DFT results

formula & symmetry & system & method & remark & surface energy [J m-2] \\
\hline
half-Heusler HfPtPb & F-43m & (110) surface, 9.1 Å film & DFT (r2SCAN) & - & 1.60 \\
(100)-oriented orthorhombic Na3H2I surface & Immm, orthorhombic & 8.6 Å thick film & HISS & doubtful: it includes the strain energy of another functional's geometry & 0.28 \\
(100)-oriented tetragonal Sc4TiN4 surface & I4/m, tetragonal & 13.9 Å thick film & HISS & doubtful: it includes the strain energy of another functional's geometry & 2.00 \\
CdHgZn3Te5 & Cm & (010) surface, 4.4 Å film & DFT (r2SCAN) & - & 0.22 \\
(001)-oriented inverse trirutile WV2O6 surface & - & 4.3 Å thick film & DFT (r2SCAN) & doubtful: it includes the strain energy of another functional's geometry & 1.68 \\
(100)-oriented monoclinic NbW3Mo6 surface & P21/m, monoclinic & 14.9 Å thick film & HSEsol & doubtful: it includes the strain energy of another functional's geometry & 3.77 \\
LaAu2ZnGa2 & P-3m1 & (11-20) surface, 8.8 Å film & hybrid DFT (HSE06) & doubtful: it includes the strain energy of another functional's geometry & 1.01 \\
MgCd4Se2Te3 & R3m & (11-20) surface, 8.9 Å film & hybrid DFT (HSE06) & - & 0.25 \\